[HSE] SnHgAgCuTe4 in #82, under biaxial strain of +1.5% in the (001) plane: calculated minimum direct energy gap = 0.158 eV
[HSE] ordered Cd0.75Mg0.25S0.5Se0.5 in #65, ε = +1% along [010], all other strain components zero: calculated minimum direct energy gap = 0.542 eV
[GGA-PBEsol] SnGa4Te7 in Pc: calculated minimum direct energy gap = 1.057 eV
[r²SCAN] GaB2As3 in #186, with the lattice vectors of AlB2As3 (remark: doubtful: the gap is so narrow that the bands may be crossed or inverted): calculated minimum direct energy gap = 0.464 eV